Task: estimate the r2SCAN result for a crystal of CuScO$_2$ with magnesium doping of 10^16.6 per cm³, thermally annealed at 700 °C following 880 °C growth at anion share 1 and copper share 1 under hydrogen at 10^−1 bar (remark: hydrogen from H2 or its compound with the anion, whichever gives it the lower chemical potential).
Answer: acceptor level 0.256 eV

Q: What does PBEsol give for Ce center in the {Ca$_{11}$Lu$_1$}[Sc$_7$Mg$_1$](Si$_{12}$)O$_{48}$ lattice?
A: The lattice constant of the host is 12.188 Å.

Q: What does r2SCAN give for trigonal LiMgI$_3$ [P$\bar{3}$1m, #162]?
A: The electronic permittivity by r2SCAN is 3.61.

Q: What does PBEsol give for Y2SiO5 [P21/c]?
A: The net magnetic moment is 0.0 μB/atom.